DFT results

cubic Be₄CuMn (F-43m, no. 216) by DFT (PBE) -> net moment 0.00 μB per atom